Calculated properties

Q: What does HSE06 give for monoclinic Ra<sub>3</sub>GaN<sub>3</sub> (space group P2<sub>1</sub>/c)?
A: The calculated least direct gap is 1.53 eV.

Task: estimate the r2SCAN+rVV10 result for rhombohedral BaIn<sub>2</sub>Se<sub>2</sub>(0001) (space group R-3m).
Answer: surface energy 0.35 J/m²

Q: What does r2SCAN give for a (211)-oriented Cu2 Te4 Ti1 Zn1 surface (space group P-42m, tetragonal) (remark: may be polar)?
A: The surface energy is 0.46 J/m².

Task: estimate the PBEsol result for orthorhombic Hf<sub>2</sub>TiPt<sub>3</sub>Zn<sub>3</sub> (space group Cmcm).
Answer: density 13.48 g/cm³, energy above competing phases 11 meV/atom and states at Fermi level 0.48 per eV per atom

Task: estimate the r2SCAN result for HfP2O7 (space group P21).
Answer: shear modulus 37 GPa and Young's modulus 94 GPa

Task: estimate the r2SCAN result for monoclinic Mg<sub>5</sub>In<sub>6</sub>(001) (space group C2/m).
Answer: work function 3.86 eV

Q: What does HSE06+D3 give for KAg2As (space group I41/amd)?
A: The energy of formation is 0.00 eV per atom.

Task: estimate the phonons alone in r2SCAN, at 300 K result for monoclinic Hf<sub>3</sub>NiGe<sub>3</sub> (space group C2/m).
Answer: mean free path of electrons at 300 K in r2SCAN 4.4 nm

Task: estimate the r2SCAN, Reuss's bound at 300 K result for rhombohedral BeGaBO<sub>4</sub> (space group R3).
Answer: Reuss bulk modulus at 300 K by r2SCAN 196.9 GPa

Q: What does r2SCAN give for trigonal Ti<sub>3</sub>Nb<sub>2</sub>CN<sub>4</sub> (space group P-3m1)?
A: The density is 6.57 g/cm³, the energy above competing phases is 12 meV/atom, the cohesive energy is 6.92 eV/atom and the states at Fermi level is 0.31 per eV per atom.

Task: estimate the r2SCAN result for monoclinic Al<sub>2</sub>SnO<sub>5</sub> (space group P2/m) (temperature: 300, grain: 1).
Answer: lattice thermal conductivity in its best direction at 300 K by the Boltzmann equation in r2SCAN 40.38 W/(m K), mean lattice thermal conductivity with one isotope of each element at 300 K by the Boltzmann equation in r2SCAN 26.03 W/(m K), share of the heat-carrying phonons' scattering that is by four-phonon collisions at 300 K by the Boltzmann equation in r2SCAN 14.0 %, free path beyond which half of the heat is carried at 300 K by the Boltzmann equation in r2SCAN 71.6 nm, lattice thermal conductivity along a at 300 K by the Boltzmann equation in r2SCAN 20.59 W/(m K) and lattice thermal conductivity along b at 300 K by the Boltzmann equation in r2SCAN 40.38 W/(m K)

Q: What does G₀W₀@r2SCAN give for zinc-blende beryllium telluride (start: r²SCAN)?
A: The least direct gap by G0W0 from r2SCAN is 5.06 eV and the excess of the least direct gap over the band gap by G0W0 from r2SCAN is 1.83 eV.
Measurements on it find a smallest direct gap of 4.1 eV (zinc blende, 300 K, optical reflection).

Task: estimate the Boltzmann equation in r2SCAN+U result for monoclinic Ca<sub>2</sub>ZnFeSi<sub>4</sub>O<sub>12</sub> (space group C2) (remark: without scattering by spins).
Answer: ratio of the best direction's lattice thermal conductivity to the worst's at 300 K by the Boltzmann equation in r2SCAN+U 2.19, lattice thermal conductivity in its worst direction at 300 K by the Boltzmann equation in r2SCAN+U 3.05 W/(m K) and mean lattice thermal conductivity in r2SCAN+U at 300 K 4.46 W/(m K)

Task: estimate the r2SCAN+U result for rhombohedral AlTi(BO<sub>3</sub>)<sub>2</sub> (space group R-3).
Answer: mean linear thermal expansion at 300 K in the full quasi-harmonic approximation by r2SCAN+U 5.6 10⁻⁶/K, share of the positive part of the expansion at 300 K that modes with a negative Grüneisen parameter cancel, by r2SCAN+U 0.00 % and ratio of the lattice thermal conductivity to the linear expansion at 300 K in r2SCAN+U 4.97 MW/m

Task: estimate the HSE06 result for tetragonal Rb<sub>2</sub>CdSnTe<sub>4</sub> (space group I-42m).
Answer: calculated band gap 1.51 eV

Task: estimate the Boltzmann equation in r2SCAN result for cubic BeAlB (space group F-43m) (temperature: 300, grain: 20).
Answer: mean width of the phonons, as a share of their frequency, at 300 K by the Boltzmann equation in r2SCAN 1.40 % and share of the lattice thermal conductivity that is tunnelling between modes at 300 K by the Boltzmann equation in r2SCAN 1.37 %

Q: What does Meep, on r2SCAN+rVV10 with the gap of HSE06 give for arsenopyrite-type FeAsSe?
A: The wire-grid extinction ratio at 365 nm is 49.5 dB and the wire-grid transmittance at 365 nm is 48 %.

Q: What does r2SCAN give for Zn2TiGeN4 (space group Pc)?
A: The shear modulus is 78 GPa and the Young's modulus is 203 GPa.

Task: estimate the r2SCAN+D3 result for InZrSe2S (space group P-3m1).
Answer: shear modulus 21 GPa and Young's modulus 52 GPa

Q: What does r2SCAN+rVV10 give for monoclinic CrVO<sub>2</sub>(OH)<sub>2</sub> (space group Pm)?
A: The shear modulus is 43 GPa and the Young's modulus is 116 GPa.

Task: estimate the r2SCAN+rVV10 result for orthorhombic LaAsSe (space group Pnma).
Answer: volume 25.5 Å³ per atom

Q: What does HSE06 give for CaZrO3 (space group R-3c)?
A: The calculated band gap is 5.51 eV.

Q: What does r2SCAN give for cubic LuYCo<sub>4</sub>(111) (space group F-43m)?
A: The surface energy is 1.55 J/m².

Q: What does AMSET without the carriers' screening of phonons (r2SCAN's bands fitted to HSE06's, with spin-orbit coupling) give for Tl2SiTe2Se (space group P21/c) (temperature: 600, bands: hse06, carriers: electrons, doping: 19)?
A: The Seebeck coefficient with 10¹⁹ electrons per cm³ at 600 K by AMSET is -362 μV/K, the peak power factor with electrons at 600 K by AMSET is 6.1 μW/(cm K²), the peak power factor with electrons at 600 K by AMSET along the best axis is 12.4 μW/(cm K²), the ratio of the best axis's peak power factor with electrons at 600 K by AMSET to the worst axis's at that doping is 4.3 and the peak figure of merit with electrons at 600 K for an assumed lattice is 0.31.